rev-vdW-DF2 gives CF3 adsorbed on the clean Ru(0001) surface (coverage 0.99 per nm², intact) a shortest bond from adsorbate C to surface Ru of 2.10 angstrom. RPBE at r2SCAN's lattice predicts that the V_Si–C_Si pair in Si (charge +1, C3v symmetry, local vibrational mode: the only one, 2-fold degenerate) has an ω_harm (64-site cell, 1 k-point) of 709 cm^-1.